| crystal | symmetry | system | method | remark | result | experiment |
|---|---|---|---|---|---|---|
| orthorhombic K₅RbS₆ | #38 | neutral interstitial O atom (Oᵢ), supercell of 36 atoms | PBEsol0 | - | calculated largest gap near E_F 3.258 eV; calculated E_gap (HOMO-LUMO) 3.258 eV | - |
| L12 TiZn₃ | #221 | (111)-oriented surface, 4.5 Å thick film | DFT (PBEsol) | - | mean nearest-neighbor separation 2.568 Å; film thickness (nucleus to nucleus) 2.624 Å; minimum distance between any two atoms 2.566 Å | - |
| θ-Al2O3 | C2/m | - | SevenNet-l3i5 (machine-learned potential) | - | ΔH_f -3.0 eV per atom | Al2O3 (corundum, R-3c): formation enthalpy = -1675.7 kJ/mol (single crystal, 298.15 K, combustion calorimetry) |
| monoclinic Ge₂Sb₂Te₅ | #8 | (010)-oriented surface, 12.2 Å thick film | DFT (PBEsol) | - | ionization potential 4.5 eV | - |
| rhombohedral ordered In₀.₅Ga₀.₅N | #160 | neutral In self-interstitial (Inᵢ), relative to the pure elements, supercell of 28 atoms | DFT (PBE) | - | ΔE_f 6.0 eV | - |
| tetragonal HfZrSi₂O₈ | #119 | neutral O vacancy (VO) (site 2 of 2), supercell of 36 atoms | SCAN | - | calculated largest gap near E_F 3.389 eV; calculated E_gap (HOMO-LUMO) 3.389 eV | - |
| tetragonal LaRu₂Al₂B | #123 | Mn incorporated on the Ru sublattice (MnRu), 1/8 substitution | MACE-MPA-0 (machine-learned potential) | - | ΔE_sub 0.8 eV | - |
| monoclinic LiAsSe₂ | #12 | (110)-oriented surface, 5.4 Å thick film | r2SCAN meta-GGA | - | electron affinity χ 4.8 eV | - |
| orthorhombic TaWSi₄ | #65 | - | DFT (PBEsol) | - | cell length a 4.569 Å; unit-cell edge length b 7.971 Å; cell parameter along the c axis 4.563 Å | - |
| hexagonal AlZr | #187 | (112̄0)-oriented surface, 6.1 Å thick film | r2SCAN meta-GGA | doubtful: it includes the strain energy of another functional's geometry | surface formation energy 1.3 J/m2 | - |
| monoclinic In₄TeSe₂S | #6 | - | PET-OMat-S+D3(BJ) (machine-learned potential) | - | volume per atom 30 Å³ per atom | - |
| tetragonal TiVC₂ | #123 | (110)-oriented surface, 16.8 Å thick film | DFT-LDA | - | calculated energy band gap 0.0 eV | - |
| trigonal ordered Ge₀.₈₇₅Si₀.₁₂₅ | #156 | P incorporated on the Ge sublattice (PGe) (site 5 of 7), 1/28 substitution | DFT (PBE) | - | calculated E_gap (HOMO-LUMO) 0.000 eV | - |
| trigonal Si₆GeC₅ | #157 | neutral C-on-Si antisite defect (CSi) (site 1 of 3), supercell of 36 atoms | HSE06@PBE | - | calculated largest gap near E_F 1.611 eV; calculated E_gap (HOMO-LUMO) 1.611 eV | - |
| rhombohedral BaSr₂Zr₂Nb₂O₁₂ | #160 | - | SevenNet-l3i5 (machine-learned potential) | doubtful: the cell and its end members may not have kept one structure | enthalpy of mixing ΔH_mix from the R3̄m end members Sr₃Zr₂Nb₂O₁₂ and Ba₃Zr₂Nb₂O₁₂ -1.860 meV/atom | - |
| alpha-Ta₂C | #164 | vanadium incorporated on the Ta sublattice, 1/18 substitution | DFT (PBE) | doubtful: it includes the strain energy of another functional's geometry | ΔE_sub 0.5 eV | - |